DFT results

r²SCAN ΔSCF on r²SCAN+rVV10 geometries predicts that an F atom (bonded to 3 Co of the surface; one of 3 alike) of reacted ClF3 (split into Cl (on Co) and 3 × F (on Co)) on pristine Co(0001) (at a coverage of 1.19/nm²) (remark: not checked against measurements; other products may be lower) has a ΔEB(F 1s) + Φ(adsorbate-free surface), relative to the average over 3 F bonded to Cl in gaseous ClF3 of -4.43 eV, an initial-state part of the F 1s shift (relative to F bonded to Cl in gaseous ClF3, a mean over 3 such atoms, after adding the adsorbate-free surface's work function) of -1.27 eV and a final-state (screening) part of the F 1s shift (relative to F bonded to Cl in gaseous ClF3, a mean over 3 such atoms, after adding the adsorbate-free surface's work function) of -3.16 eV. r²SCAN ΔSCF on r²SCAN+rVV10 geometries gives an F atom (bonded to Ti of the surface; one of 2 alike) of reacted XeF2 (split into Xe (with no bond to the surface) and 2 × F (on Ti)) on (001)-oriented anatase TiO2 after surface hydroxylation (4.7 × 10¹⁴ terminal OH groups/cm²) (at a coverage of 0.78/nm²) (remark: not checked against measurements; the real surface's full reconstruction is left out; other products may be lower) a F 1s XPS chemical shift referenced to the F atom bonded to Xe in the free XeF2 molecule of -1.94 eV, a F 1s BE shift, initial-state part (reference: F bonded to Xe in gas-phase XeF2) of -0.29 eV and a F 1s core-level shift minus its initial-state part, relative to F bonded to Xe in gas-phase XeF2 of -1.65 eV. HSE06 ΔSCF on r²SCAN+rVV10 geometries predicts that an F atom (in F5W; bonded to W, and to Hf of the surface; F-W 2.13 Å, F-surface Hf 2.17 Å) of the adsorbed product of the step WF6 → WF5* + F* on bare monoclinic-phase HfO2 (-111) substrate (at a coverage of 0.76/nm²) (remark: not checked against measurements; the product may have lower forms) has a F 1s XPS chemical shift referenced to the F atom bonded to W in the free WF6 molecule of -3.09 eV. HSE06 ΔSCF on r²SCAN geometries predicts that F on N's site next to Sc on Ga's site in wurtzite GaN (P63mc) (charge 0, atom: F with 2 Ga at 1.92 to 2.13 Å and 1 Sc at 2.05 Å, part of the defect) (remark: such values missed their lab check, which had only other elements) has a F 1s core-level binding energy shift relative to substitutional F on the N site in charge state +2 of -1.72 eV. r²SCAN ΔSCF on r²SCAN+rVV10 geometries gives an F atom (in F5W; bonded to W; F-W 1.90 Å; one of 4 alike) of the adsorbed product of the step WF6 → WF5* + F* on bare InP(110) (coverage 0.68 per nm²) (remark: not checked against measurements; the product may have lower forms; less sure, as electrons probably drifted into a level that the hole pulls down) a F 1s XPS chemical shift referenced to the F atom bonded to W in the free WF6 molecule of -3.13 eV and a F 1s core-level shift minus its initial-state part, relative to F bonded to W in gas-phase WF6 of -2.43 eV. PBEsol ΔSCF on r²SCAN geometries predicts that a defect pair of a substitutional fluorine impurity at the oxygen site and a substitutional yttrium impurity at the zirconium site in hafnium zirconium oxide (HfZrO4) (Pc) (polar orthorhombic phase, Hf and Zr in alternate (001) planes, charge 0, on the O site with 2 Zr at 2.04 to 2.16 Å and 1 Hf at 2.13 Å, atom: F with 1 Hf at 2.17 Å, 1 Y at 2.20 Å, 1 Zr at 2.26 Å and 6 O at 2.41 to 2.79 Å, part of the defect) (remark: such values missed their lab check, which had only other elements) has a F 1s core-level binding energy shift relative to substitutional F on the O site in charge state +1 of -0.12 eV. r²SCAN ΔSCF on r²SCAN+rVV10 geometries predicts that an F atom (in F5W; bonded to W, and to Ir of the surface; one of 2 alike) of the adsorbed product of the step WF6 → WF5* + F* on pristine Ir(111) (at a coverage of 0.98/nm²) (remark: not checked against measurements; the product may have lower forms) has a F 1s binding energy shift relative to F bonded to W in gas-phase WF6 (work function of the adsorbate-free surface added) of -3.92 eV, a F 1s BE shift, initial-state part (adsorbate-free surface WF added, reference: F bonded to W in gas-phase WF6) of -0.96 eV and an electronic relaxation part of the work-function-corrected fluorine 1s XPS shift vs. F attached to W in WF6 vapour (Φ of the adsorbate-free surface added) of -2.96 eV. HSE06 ΔSCF on r²SCAN+rVV10 geometries gives an F atom (in C2F3O2; bonded to C; one of 3 alike) of the adsorbed product of the step OH* + CF3COOH → O2CCF3* + H2O on hydroxylated (111)-oriented slab of bixbyite In2O3 with 3.4 bridged OH groups per nm² (at a coverage of 0.56/nm²) (remark: not checked against measurements; the product may have lower forms) a F 1s XPS chemical shift referenced to the F atom bonded to C in the free CF3COOH molecule of -1.62 eV. r²SCAN ΔSCF on r²SCAN+rVV10 geometries predicts that an F atom (in C4F6; bonded to C; F-C 1.37 Å; one of 3 alike) of reacted hexafluorobutadiene (inserted into a surface Ge-Si bond) on Si0.5Ge0.5(100)-(2×1), with one H on each dimer atom (coverage 0.82 per nm²) (remark: not checked against measurements; one random arrangement of the alloy; other products may be lower) has a gas-phase-referenced F 1s CLS (C4F6, F bonded to C, F–C 1.31 Å) of -3.41 eV, an initial-state part of the F 1s shift (relative to F bonded to C in gaseous C4F6, F-C 1.31 Å) of -1.51 eV and a final-state (screening) part of the F 1s shift (relative to F bonded to C in gaseous C4F6, F-C 1.31 Å) of -1.90 eV. HSE06 ΔSCF on r²SCAN+rVV10 geometries predicts that an F atom (bonded to W; F-W 1.83 Å) of intact adsorbed WF6 on (0001)-oriented AlN with three-quarters of a monolayer of fluorine atoms, referenced to the topmost aluminum layer (at a coverage of 1.00/nm²) (remark: not checked against measurements; the slab has an unscreened polarization field; a bond of the surface opens; less sure, as electrons probably drifted into a level that the hole pulls down) has a F 1s XPS chemical shift referenced to the F atom bonded to W in the free WF6 molecule of -0.56 eV. r²SCAN ΔSCF on r²SCAN+rVV10 geometries gives an F atom (bonded to Ti of the surface; one of 3 alike) of reacted SF4 (split into S (on Si and Ti), 3 × F (on Ti) and F (on Si and Ti)) on pristine (001) facet of C54-type TiSi2 (at a coverage of 0.64/nm²) (remark: not checked against measurements; the thin slab distorts; the surface is metastable, as it has a lower form; other products may be lower) a ΔEB(F 1s) + Φ(adsorbate-free surface), relative to the average over 4 F bonded to S in gaseous SF4 of -6.48 eV, an initial-state part of the F 1s shift (relative to F bonded to S in gaseous SF4, a mean over 4 such atoms, after adding the adsorbate-free surface's work function) of -3.08 eV and a final-state (screening) part of the F 1s shift (relative to F bonded to S in gaseous SF4, a mean over 4 such atoms, after adding the adsorbate-free surface's work function) of -3.40 eV. HSE06 ΔSCF on r²SCAN+rVV10 geometries gives an F atom (bonded to C; one of 6 alike) of intact adsorbed hexafluoroacetylacetone (enol) on amorphous InGaZnO4 with 6.9 OH groups/nm² (at a coverage of 0.86/nm²) (remark: not checked against measurements; one small patch, and a learned potential made the glass; the surface is metastable, as it has a lower form; at best metastable, as a reacted form is lower; a bond of the surface opens) a F 1s chemical shift relative to F bonded to C in gas-phase Hhfac, mean over 6 alike atoms of -1.32 eV. PBEsol ΔSCF on r²SCAN+rVV10 geometries gives an F atom (in C2F2; bonded to C; F-C 1.34 Å) of reacted hexafluorobutadiene (split into C2F3 (on N and Si), C2F2 (on N and Si) and F (on Si)) on bare β-Si3N4(0001) (coverage 0.67 per nm²) (remark: not checked against measurements; the surface is metastable, as it has a lower form; other products may be lower) a gas-phase-referenced F 1s CLS (C4F6, F bonded to C, F–C 1.31 Å) of -2.31 eV. HSE06 ΔSCF on r²SCAN geometries gives a defect pair of a substitutional fluorine impurity at the oxygen site and a substitutional fluorine impurity at the oxygen site in α-quartz GeO2 (P3_121) (charge 0, atom: F with 1 Ge at 1.77 Å, part of the defect) (remark: such values missed their lab check, which had only other elements) a F 1s core-level binding energy shift relative to substitutional F on the O site in charge state +1 of -2.16 eV.